DFT results

With DFT (r2SCAN), we obtain for MgSc₂Au (space group P4/mmm) a cell volume per atom of 20.9 Å³/atom.